DFT results

* a free-standing (110) film of 7 cation layers cut from rock salt (Fm-3m) ZnO, bare: r2SCAN+rVV10 (remark: not checked against measurements) energy of the crystal that it was cut from relative to the bulk wurtzite (P63mc) phase 148.0 meV per cation
* a free-standing (110) film of 3 cation layers cut from rock salt (Fm-3m) GaN, bare: LDA on r2SCAN+rVV10 geometries (remark: not checked against measurements) energy of the crystal that it was cut from relative to the bulk wurtzite (P63mc) phase 872.5 meV per cation